Calculated properties

| formula | symmetry | system | theory | remark | formation enthalpy [eV atom⁻¹] | experiment |
|---|---|---|---|---|---|---|
| Ga5Al3N8 | P3m1 | - | PET-MAD-S 1.6 (machine-learned potential) | - | -1.0 | - |
| InB$_{5}$P$_{2}$Sb$_{4}$ | P3m1, No. 156 | - | MS2 | doubtful: it includes the strain energy of another functional's geometry | 0.2 | - |
| Sr$_{2}$LaBiO$_{6}$ | P4/mmm, No. 123 | - | PBEsol | - | -2.2 | - |
| MoPdGe | P4/nmm | - | r2SCAN | - | -0.1 | - |
| SnSi4CGe4 | R3m | - | PBEsol | - | 0.4 | - |
| GeBi$_{2}$Sb$_{2}$Te$_{7}$ | P$\bar{3}$m1, No. 164 | - | r2SCAN | doubtful: it includes the strain energy of another functional's geometry | -0.1 | - |
| NaSnFBr$_{2}$ | P4/mmm, No. 123 | - | PBE | - | -1.4 | - |
| HfGe$_{2}$Si$_{3}$N$_{8}$ | Pm, No. 6 | - | PBEsol | - | -0.8 | - |
| ZrMo3N4 | P-3m1 | - | r2SCAN+D3(BJ)-ATM | doubtful: it includes the strain energy of another functional's geometry | -0.7 | - |
| In$_{3}$PAs$_{2}$ | P3m1, No. 156 | - | PET-OMAD-S (machine-learned potential) | - | -0.2 | - |
| AuIn | P4/mmm, No. 123 | - | PBE | - | -0.1 | AuIn (phase not stated): formation enthalpy -10.8 kcal/mol (298.15 K) |
| WC-type niobium mononitride | P$\bar{6}$m2, No. 187 | - | RPBE | - | -1.2 | NbN (phase not stated): formation enthalpy -56.2 kcal/mol, or -1.22 eV/atom (298 K) |
| AlNbAs$_{2}$I$_{2}$ | P2/m, No. 10 | - | r2SCAN+D3(BJ) | - | -0.3 | - |
| ZrSiC$_{2}$ | P3m1, No. 156 | - | PBEsol | - | 0.0 | - |
| Ru$_{2}$Ni | P$\bar{6}$2m, No. 189 | - | PBE | - | 0.1 | - |
| CdPbPSb | R3m, No. 160 | - | PET-OMAD-S (machine-learned potential) | - | 0.2 | - |
| Hf$_{2}$ZrTi$_{2}$N$_{5}$ | Imm2, No. 44 | - | PBEsol | doubtful: it includes the strain energy of another functional's geometry | -1.9 | - |
| Zr$_{6}$BiSb | P$\bar{6}$m2, No. 187 | - | PBE | - | -0.3 | - |
| Al$_{4}$PSb$_{3}$ | Pmm2, No. 25 | - | SCAN | doubtful: it includes the strain energy of another functional's geometry | -0.3 | - |
| CsPbClBr2 | P4/mmm | - | LDA | - | -1.6 | - |
| Ti2Te2P | - | sheet | PET-OMat-S (machine-learned potential) | - | -0.9 | - |
| Ta$_{2}$TiCN$_{2}$ | Pm, No. 6 | - | LDA | doubtful: it includes the strain energy of another functional's geometry | -1.1 | - |
| Mo$_{3}$WO$_{8}$ | P2/m, No. 10 | - | PBEsol | - | -2.0 | - |
| W3ReS6Se2 | P3m1 | - | PBE+D3(BJ) | - | -0.7 | - |